First-principles data

| crystal | case | method | remark | result |
|---|---|---|---|---|
| polar orthorhombic (Pca21) Hf0.75Zr0.25O2 with Mg on 3.12% of the cation sites and compensating vacancies on 1.56% of the O sites | stress-free, one quasi-random Hf23Zr8MgO63 cell, uniform polarization reversal with oxygen crossing the cation planes, through Pbcm | r2SCAN+rVV10 | - | transition-state cell volume normalized per cation site 32.61 Å^3; computed energy band gap (at the transition state) 3.95 eV |
| polar orthorhombic (Pca21) Hf0.5Zr0.5O2 with Y on 9.38% of the cation sites and V on 9.38% of the cation sites | stress-free, one quasi-random Hf13Zr13Y3V3O64 cell | r2SCAN+rVV10 | the polar phase is strongly distorted | cell volume normalised by the number of cation sites 34.12 Å^3; mean displacement of the anions along the polar axis from the cubic fluorite positions 0.186 angstrom |
| polar orthorhombic (Pca21) ZrO2 with Al on 6.25% of the cation sites and Ta on 6.25% of the cation sites | (001) film at 0% biaxial strain, one quasi-random Zr28Al2Ta2O64 cell, uniform polarization reversal with oxygen crossing the cation planes, through Pbcm | r2SCAN+rVV10 | - | transition-state cell volume normalized per cation site 32.71 Å^3; computed energy band gap (at the transition state) 4.08 eV |
| antipolar orthorhombic Pbca ZrO2 with a lutetium cation fraction of 6.25% and a compensating oxygen-vacancy concentration of 1.56% of O sites | clamped to the polar phase's (111) plane at 0% biaxial strain, in its own lowest orientation, one quasi-random Zr30Lu2O63 cell | r2SCAN+rVV10 | - | cell volume normalised by the number of cation sites 33.97 Å^3; average in-plane normal stress, (σ1 + σ2)/2, tension positive 0.6 GPa |
| wurtzite GaN alloyed with Cr at 4.17% of the cation sites | stress-free, one quasi-random Ga46Cr2N48 cell | r2SCAN+rVV10 | - | cell volume normalised by the number of cation sites 22.66 Å^3; lattice parameter ratio c/a 1.622; u_avg (wurtzite internal parameter) 0.3777; overall spin moment of the cell obtained from a parallel-spin initial guess 6 μB |
| vacancy-compensated HfO2:Y (space group Pca21, 12.5 at.% Y on a cation basis, 3.12% of O sites empty, dopants filling neighboring cation planes ⊥ c in turn) | stress-free, Hf28Y4O62 cell, lowest unconstrained path found for polarization reversal in 32 formula units | r2SCAN+rVV10 | a more distorted form of the stress-free polar phase is lower | transition-state cell volume normalized per cation site 33.69 Å^3; computed energy band gap (at the transition state) 4.20 eV |
| Be+Zr co-substituted rocksalt GaN (cation-site fractions: 8.33% Be, 8.33% Zr) | stress-free, one quasi-random Ga40Be4Zr4N48 cell | r2SCAN+rVV10 | - | cell volume normalised by the number of cation sites 19.21 Å^3 |
| non-polar orthorhombic (Pbcn) HfO2 with La on 6.25% of the cation sites and compensating vacancies on 1.56% of the O sites, with the dopants filling adjacent cation planes in turn, normal to the polar phase's b axis | stress-free, Hf30La2O63 cell | r2SCAN+rVV10 | - | cell volume normalised by the number of cation sites 36.38 Å^3 |
| terbium-doped HfO2 in the polar Pca2_1 phase, Tb on 12.5% of cation sites with compensating V_O on 3.12% of O sites | stress-free, one quasi-random Hf28Tb4O62 cell, uniform polarization reversal through the tetragonal structure | r2SCAN+rVV10 | 4f levels left out | transition-state cell volume normalized per cation site 33.85 Å^3; computed energy band gap (at the transition state) 4.45 eV |
| charge-compensated Ba-doped tetragonal HfO2 (P42/nmc) with Ba on 6.25% of cation sites and vacancies on 3.12% of O sites | clamped to the polar phase's (001) plane at -2% biaxial strain, in its own lowest orientation, one quasi-random Hf30Ba2O62 cell | r2SCAN+rVV10 | the tetragonal cell is distorted, and is tetragonal only on average | cell volume normalised by the number of cation sites 33.28 Å^3; average in-plane normal stress, (σ1 + σ2)/2, tension positive -6.3 GPa |
| ZrO2 (polar orthorhombic, No. 29) doped with V on 6.25% of cation sites and N on 3.12% of anion sites | stress-free, one quasi-random Zr30V2O62N2 cell, lowest unconstrained path found for polarization reversal in 32 formula units | r2SCAN+rVV10 | - | transition-state cell volume normalized per cation site 33.95 Å^3; computed energy band gap (at the transition state) 2.62 eV |
| polar orthorhombic (Pca21) ZrO2 with Sr on 6.25% of the cation sites and Ta on 12.5% of the cation sites | stress-free, one quasi-random Zr26Ta4Sr2O64 cell, uniform polarization reversal with oxygen crossing the cation planes, through Pbcm | r2SCAN+rVV10 | - | transition-state cell volume normalized per cation site 33.45 Å^3; computed energy band gap (at the transition state) 3.65 eV |
| antipolar orthorhombic Pbca HfO2 with a scandium cation fraction of 6.25% and a compensating oxygen-vacancy concentration of 1.56% of O sites | clamped to the polar phase's (111) plane at -2% biaxial strain, in its own lowest orientation, one quasi-random Hf30Sc2O63 cell | r2SCAN+rVV10 | - | cell volume normalised by the number of cation sites 32.29 Å^3; average in-plane normal stress, (σ1 + σ2)/2, tension positive -7.4 GPa |
| polar orthorhombic (Pca21) Hf0.5Zr0.5O2 with S on 6.25% of the anion sites | stress-free, one quasi-random Hf16Zr16O60S4 cell, uniform polarization reversal with the polar and spacer layers swapping roles | r2SCAN+rVV10 | - | transition-state cell volume normalized per cation site 37.58 Å^3; computed energy band gap (at the transition state) 3.06 eV |
| erbium-doped HfO2 in the polar Pca2_1 phase, Er on 6.25% of cation sites with compensating V_O on 1.56% of O sites | (001) film at +2% biaxial strain, one quasi-random Hf30Er2O63 cell, uniform polarization reversal through the tetragonal structure | r2SCAN+rVV10 | the tetragonal structure is no minimum here, so the path may pass by others; 4f levels left out | transition-state cell volume normalized per cation site 34.58 Å^3; computed energy band gap (at the transition state) 4.32 eV |
| polar orthorhombic (Pca21) HfO2 with La on 6.25% of the cation sites and Nb on 6.25% of the cation sites | (001) film at +2% biaxial strain, one quasi-random Hf28La2Nb2O64 cell, uniform polarization reversal with oxygen crossing the cation planes, through Pbcm | r2SCAN+rVV10 | - | transition-state cell volume normalized per cation site 33.64 Å^3; computed energy band gap (at the transition state) 3.32 eV |
| cation-deficient wurtzite Al0.75Sc0.25N with 2.08% of cation sites vacant to compensate O on 6.25% of anion sites | (0001) film at +2% biaxial strain, one quasi-random Al35Sc12N45O3 cell, uniform polarization reversal through the layered hexagonal structure | r2SCAN+rVV10 | - | transition-state cell volume normalized per cation site 20.43 Å^3; c/a ratio at the transition state 1.330; computed energy band gap (at the transition state) 2.29 eV |
| wurtzite GaN alloyed with Mg and Si at 16.7% and 16.7% of the cation sites, respectively | (0001) film at -2% biaxial strain, one quasi-random Ga32Mg8Si8N48 cell, lowest unconstrained path found for polarization reversal in 48 formula units | r2SCAN+rVV10 | - | transition-state cell volume normalized per cation site 22.08 Å^3; c/a ratio at the transition state 1.709; computed energy band gap (at the transition state) 2.27 eV |
| layered h-Al0.67Sc0.33N (constrained flat) doped with 8.33 cat.% Ti and with C on 8.33% of the anion sites | stress-free, one quasi-random Al28Sc16Ti4C4N44 cell | r2SCAN+rVV10 | - | cell volume normalised by the number of cation sites 22.26 Å^3; lattice parameter ratio c/a 1.250 |
| polar orthorhombic (Pca21) Hf0.25Zr0.75O2 with Mg on 6.25% of the cation sites and compensating vacancies on 3.12% of the O sites | stress-free, one quasi-random Zr23Hf7Mg2O62 cell | r2SCAN+rVV10 | - | cell volume normalised by the number of cation sites 33.63 Å^3; mean displacement of the anions along the polar axis from the cubic fluorite positions 0.243 angstrom |
| Mg/Nb co-doped tetragonal ZrO2 (P42/nmc) with 6.25% Mg and 12.5% Nb on the cation sites | stress-free, one quasi-random Zr26Nb4Mg2O64 cell | r2SCAN+rVV10 | - | cell volume normalised by the number of cation sites 33.33 Å^3 |
| ZrO2 (polar orthorhombic, No. 29) doped with V on 3.12% of cation sites and N on 1.56% of anion sites | stress-free, one quasi-random Zr31VO63N cell, uniform polarization reversal with oxygen crossing the cation planes, through Pbcm | r2SCAN+rVV10 | - | transition-state cell volume normalized per cation site 32.91 Å^3; computed energy band gap (at the transition state) 2.50 eV |
| non-polar orthorhombic (Pbcn) HfO2 with Al on 6.25% of the cation sites and Mo on 3.12% of the cation sites | stress-free, one quasi-random Hf29Al2MoO64 cell | r2SCAN+rVV10 | - | cell volume normalised by the number of cation sites 35.62 Å^3 |
| NaCl-type ZnS with Ca substituting 25% of the cations | stress-free, one quasi-random Zn36Ca12S48 cell | r2SCAN+rVV10 | - | cell volume normalised by the number of cation sites 37.32 Å^3 |
| wurtzite ZnO alloyed with Mn at 25% of the cation sites | stress-free, one quasi-random Zn36Mn12O48 cell | r2SCAN+rVV10 | an electronic state is unsure | cell volume normalised by the number of cation sites 24.12 Å^3; lattice parameter ratio c/a 1.607; u_avg (wurtzite internal parameter) 0.3804; overall spin moment of the cell obtained from a parallel-spin initial guess 60 μB |
| ZrO2 in the antipolar Pbca structure with a cation-site Sn doping level of 6.25% | clamped to the polar phase's (111) plane at -2% biaxial strain, in its own lowest orientation, one quasi-random Zr30Sn2O64 cell | r2SCAN+rVV10 | - | cell volume normalised by the number of cation sites 32.93 Å^3; average in-plane normal stress, (σ1 + σ2)/2, tension positive -7.2 GPa |
| GaN:Mg,Ta (4.17 and 2.08 cat%, respectively), layered hexagonal structure with the layers fixed flat | stress-free, one quasi-random Ga45Mg2TaN48 cell | r2SCAN+rVV10 | - | cell volume normalised by the number of cation sites 22.32 Å^3; lattice parameter ratio c/a 1.413 |
| wurtzite AlN alloyed with Zn and Hf at 16.7% and 16.7% of the cation sites, respectively | (0001) film at -2% biaxial strain, one quasi-random Al32Zn8Hf8N48 cell, uniform polarization reversal through the layered hexagonal structure | r2SCAN+rVV10 | - | transition-state cell volume normalized per cation site 20.48 Å^3; c/a ratio at the transition state 1.514; computed energy band gap (at the transition state) 1.68 eV |
| thulium-doped HfO2 in the polar Pca2_1 phase, Tm on 6.25% of cation sites with compensating V_O on 1.56% of O sites | stress-free, one quasi-random Hf30Tm2O63 cell, uniform polarization reversal through the tetragonal structure | r2SCAN+rVV10 | the tetragonal structure is distorted; 4f levels left out | transition-state cell volume normalized per cation site 33.46 Å^3; computed energy band gap (at the transition state) 4.42 eV |
| polar orthorhombic (Pca21) ZrO2 with Ba on 6.25% of the cation sites and Nb on 12.5% of the cation sites | stress-free, one quasi-random Zr26Nb4Ba2O64 cell, uniform polarization reversal with the polar and spacer layers swapping roles | r2SCAN+rVV10 | - | transition-state cell volume normalized per cation site 34.93 Å^3; computed energy band gap (at the transition state) 3.10 eV |
| wurtzite AlN alloyed with Sr and Ge at 8.33% and 8.33% of the cation sites, respectively | stress-free, one quasi-random Al40Sr4Ge4N48 cell, uniform polarization reversal through the layered hexagonal structure | r2SCAN+rVV10 | - | transition-state cell volume normalized per cation site 21.14 Å^3; c/a ratio at the transition state 1.272; computed energy band gap (at the transition state) 2.44 eV |
| sodium-doped HfO2 in the polar Pca2_1 phase, Na on 6.25% of cation sites with compensating V_O on 4.69% of O sites | stress-free, one quasi-random Hf30Na2O61 cell, uniform polarization reversal through the tetragonal structure | r2SCAN+rVV10 | the tetragonal structure is distorted | transition-state cell volume normalized per cation site 33.40 Å^3; computed energy band gap (at the transition state) 4.55 eV |